{"formula": "cubic gallium arsenide", "case": "interstitial Ir atom (Ir(i)), charge +2, spin 1/2, about Cs symmetry, nucleus: As with 4 Ga at 2.45 to 2.46 Å, 6.19 Å from the atom with the most spin, mean of 2 alike", "xc": "HSE06", "remark": "the isotropic part lacks core polarization; in a test radical the isotropic part was over 25% off the all-electron value", "isotropic part of the ⁷⁵As hyperfine interaction [MHz]": 35.2, "⁷⁵As anisotropic HFCC (A∥ − A_iso)/2 [MHz]": 6.56}